Simulation summary

B substituting for Si at the Σ5 (310)[001] symmetric tilt grain boundary in diamond-cubic Si, Si-site substitutional, d = 1.9 Å from the boundary plane, q = 0, 1 solute per 0.94 nm² of boundary area
functional: r2SCAN meta-GGA
remark: not checked against measurements; a carrier is delocalized, so it depends on the cell's size
segregation energy from a substitutional site in bulk Si (negative if bound): 0.07 eV